Computed values

Si on In's site near the interface of amorphous HfO2 on amorphous In2O3, 3.1 Å into the amorphous In2O3 from interface 1; TASK (remark: one site in one model; the glass itself may hold the carrier; includes a wider rearrangement of the stack; the same calculation in HSE06 missed its lab check); (+3/+1) charge transition level above the a-In2O3 VBM: 0.42 eV